Pt2InGe2 (C2/m) was studied in DFT-r2SCAN, where its elastic constant (C44) equals 35.8 GPa, its elastic constant (C55) equals 39.4 GPa, its elastic constant (C66) equals 39.9 GPa, its elastic constant (C15) equals -4.7 GPa, its elastic constant (C25) equals -9.3 GPa and its elastic constant (C35) equals -17.5 GPa.